Calculated properties

We ran DFT-HSE06 on a Si vacancy near the interface of ZrO2/SiO2 on Si(001) (1.7 Å into the Si from interface 1, the upper (001) face of Si against SiO2, at a site bonded to 4 Si) (remark: one site in one model) and found that its total spin moment in charge state 0 is 0.00 Bohr magnetons and its shortest Si-Si distance across the vacancy in charge state 0 is 3.09 Å.
We ran rev-vdW-DF2 on r²SCAN+rVV10 geometries on a lone F atom on monolayer h-BN (free-standing) with an SW (5-7-7-5) defect (incident from below and resting where it lands, relaxed defect with inequivalent faces) (remark: the atom heals the defect) and found that its M_tot (spin) is 1 Bohr magnetons.
When an In vacancy near the heterointerface of In0.5Ga0.5As grown pseudomorphically on InP(001) (depth in InP = 0.8 Å relative to interface 1, first-shell neighbours 2×As, 2×P) is calculated with DFT-HSE06 (remark: one site in one model; the defect moves or rebonds away from this site), the total spin moment in charge state 0 is 1 Bohr magnetons, the shortest P-As distance across the vacancy in charge state 0 is 2.39 Å and the largest Hirshfeld atomic magnetic moment, on Ga, in charge state 0 is 0.34 Bohr magnetons.
When a V_N carrying 2 extra H atoms near the Si3N4 interface with the polar faces of GaN (amorphous Si3N4 on GaN(0001) (Ga face), interface no. 1, 1.5 Å from the interface into the Si3N4) is calculated with DFT-HSE06 (remark: one site in one model; the passivant doesn't stay bonded at the defect; the defect moves or rebonds away from this site), the total spin moment in charge state +2 is 1 Bohr magnetons and the largest Hirshfeld atomic magnetic moment, on Ga, in charge state +2 is 0.35 Bohr magnetons.
When Zn on Si's site near the interface of amorphous SiO2 on amorphous InGaZnO4 (2.3 Å into the amorphous SiO2 from interface 1, at a site bonded to 4 O) is calculated with DFT-HSE06 (remark: one site in one model), the total spin moment in charge state -2 is 0.00 Bohr magnetons, the d_min of the Zn atom (bond to O, q = -2) is 1.819 Å and the intrinsic atomic orbital charge, Zn atom, q = -2 is 1.51 e.
When interstitial O near the interface of Al2O3 on Si(001) (0.6 Å into the Si from interface 2, the lower (001) face of Si against Al2O3, bonded to 2 Si at charge 0, bonded to 2 Al at charge -2) is calculated with DFT-HSE06 (remark: one site in one model), the total spin moment in charge state 0 is 0.00 Bohr magnetons, the d_min of the O atom (bond to Si, q = 0) is 1.626 Å and the intrinsic atomic orbital charge, O atom, q = 0 is -0.89 e.
We ran DFT-HSE06 on an Al vacancy near the interface of Si3N4 on the polar faces of Al0.25Ga0.75N (1.4 Å into the Al0.25Ga0.75N from interface 2, the N face, (000-1), of Al0.25Ga0.75N against Si3N4, at a site bonded to 4 N) (remark: one site in one model) and found that its total spin moment in charge state +2 is 1 Bohr magnetons, its shortest N-N distance across the vacancy in charge state +2 is 1.35 Å and its largest Hirshfeld atomic magnetic moment, on N, in charge state +2 is 0.47 Bohr magnetons.
When V_Si near the interface of SiO2 on the 4H polytype of SiC, (11-20) face (4-fold C-coordinated site in 4H-SiC, 5.3 Å away from interface 1) is calculated with DFT-HSE06 (remark: one site in one model), the total spin moment in charge state -1 is 3 Bohr magnetons, the shortest C-C distance across the vacancy in charge state -1 is 3.31 Å and the largest Hirshfeld atomic magnetic moment, on C, in charge state -1 is 0.49 Bohr magnetons.
We ran DFT-HSE06 on free-standing 2H-MoTe2 monolayer with an Pt interstitial inside the layer (remark: the spin is unsure; such sites, shapes and spins missed their lab check) and found that its total spin magnetization for charge state +2 is 2 Bohr magnetons.
We ran DFT-HSE06 on a gallium vacancy near the interface of HfO2 with the (0001) surface of GaN (6.1 Å into GaN from interface 1, Ga-face GaN (0001) / HfO2, 4-fold N coordination) (remark: one site in one model) and found that its total spin moment in charge state -3 is 0.00 Bohr magnetons and its shortest N-N distance across the vacancy in charge state -3 is 3.45 Å.
We ran DFT-HSE06 on a regular As-As bond with added S near the interface of Al2O3 on As-terminated In0.5Ga0.5As(001) (1.2 Å into the In0.5Ga0.5As from interface 1, the upper As-terminated (001) face of In0.5Ga0.5As against Al2O3) (remark: one site in one model; the passivant doesn't stay bonded at the defect) and found that its total spin moment in charge state +2 is 0.00 Bohr magnetons, its d_min of the S atom (bond to Al, q = +2) is 2.318 Å and its intrinsic atomic orbital charge, S atom, q = +2 is -0.36 e.
We ran DFT-HSE06 on an O vacancy near the interface of amorphous Al2O3 on ZnO(11-20) (0.5 Å into the amorphous Al2O3 from interface 1, at a site bonded to 2 Al + 1 Zn) (remark: one site in one model) and found that its total spin moment in charge state 0 is 0.00 Bohr magnetons and its shortest Al-Zn distance across the vacancy in charge state 0 is 2.68 Å.
When Si substituting for W adjacent to V_Se in free-standing monolayer 2H-WSe2 is calculated with DFT-HSE06 (remark: such sites, shapes and spins missed their lab check), the total spin magnetization for charge state +1 is 1 Bohr magnetons, the shortest Si–Se interatomic distance at charge +1 is 2.38 Å, the Si Bader charge, charge state +1 is 1.64 e, the total spin magnetization for charge state 0 is 0.0 Bohr magnetons, the shortest Si–Se interatomic distance at charge 0 is 2.37 Å and the Si Bader charge, charge state 0 is 1.68 e.
We ran DFT-r2SCAN on an extra Rh atom in amorphous SiOₓ with x = 1.75 (charge 0, mean over cells) (remark: the glass is a bond-switching model) and found that its net spin moment at the transition state of migration is 1 Bohr magnetons, its closest-atom distance from Rh in the transition-state configuration for migration is 2.22 Å and its strain energy of the glass at the transition state of migration is 0.75 eV.
We ran DFT-HSE06 on a Ga vacancy near the SiO2/Al0.25Ga0.75N interface, polar faces (IF 1, metal-face (0001) Al0.25Ga0.75N against SiO2, depth 5.8 Å in Al0.25Ga0.75N, NN: 4 N) (remark: one site in one model; the defect moves or rebonds away from this site) and found that its total spin moment in charge state +2 is 1 Bohr magnetons, its shortest N-N distance across the vacancy in charge state +2 is 1.43 Å and its largest Hirshfeld atomic magnetic moment, on N, in charge state +2 is 0.60 Bohr magnetons.
When an O vacancy with 2 N in place of 2 O beside it near the interface of amorphous Al2O3 on amorphous In3GaZn2O8 (0.4 Å into the amorphous In3GaZn2O8 from interface 1) is calculated with DFT-HSE06 (remark: one site in one model; involves a charge at which two N have bonded as N2 or its anion), the total spin moment in charge state +5 is 1 Bohr magnetons and the largest Hirshfeld atomic magnetic moment, on N, in charge state +5 is 0.58 Bohr magnetons.